F on O's site in HfO2 (Pca21) (site 4a at 0.13 0.43 0.36) was studied in r²SCAN with HSE06 band edges, where its unpaired electron count at charge +1 equals 0.00, its unpaired electron count at charge 0 equals 1 and its unpaired electron count at charge -1 equals 0.00. Si substituting for O (Si_O) in C-type yttrium oxide was studied in r²SCAN with HSE06 band edges, where its unpaired electron count at charge +4 equals 0.00, its unpaired electron count at charge +3 equals 1, its unpaired electron count at charge +2 equals 0.00, its unpaired electron count at charge 0 equals 0.00 and its unpaired electron count at charge -2 equals 0.00. Within r²SCAN with HSE06 band edges, Li substituting for Zn (Li_Zn) in ZnCa5O6 (C2/m) (remark: further charges may be stable) is found to have an unpaired electron count at charge 0 of 1 and an unpaired electron count at charge -1 of 0.00. Within r²SCAN with HSE06 band edges, H substituting for N (H_N) in wurtzite aluminum nitride is found to have an unpaired electron count at charge +2 of 0.00, an unpaired electron count at charge 0 of 0.00, an unpaired electron count at charge -1 of 1 and an unpaired electron count at charge -2 of 0.00. Within r²SCAN with HSE06 band edges, interstitial O (O_i) in akimotoite (magnesium metasilicate) (R-3) (remark: further charges may be stable) is found to have an unpaired electron count at charge +1 of 1, an unpaired electron count at charge 0 of 0.00 and an unpaired electron count at charge -2 of 0.00. Be substituting for Al (Be_Al) in calcium ferrite-type magnesium aluminate (Wyckoff position 4c at (0.09, 0.25, 0.9)) was studied in r²SCAN with HSE06 band edges (remark: further charges may be stable), where its unpaired electron count at charge 0 equals 1 and its unpaired electron count at charge -1 equals 0.00. Within r²SCAN+rVV10 with HSE06 band edges, Zr on Y's site in BaY2Te4 (Pnma) (site 4c at 0.08 0.25 0.9) (remark: further charges may be stable) is found to have an unpaired electron count at charge +1 of 0.00 and an unpaired electron count at charge 0 of 1. Within r²SCAN with HSE06 band edges, Li substituting for Mg (Li_Mg) in MgZn2As2O8 (P21/c) (remark: further charges may be stable) is found to have an unpaired electron count at charge 0 of 1 and an unpaired electron count at charge -1 of 0.00.